Calculated properties

[HSE06] In3ScS6 (I41/amd, No. 141): calculated smallest valence-to-conduction band separation at the same k-point = 1.85 eV, calculated band gap with SOC = 1.77 eV
[HSE06] Rb2SbBr5 (I4mm): calculated smallest valence-to-conduction band separation at the same k-point = 3.69 eV, calculated band gap with SOC = 3.33 eV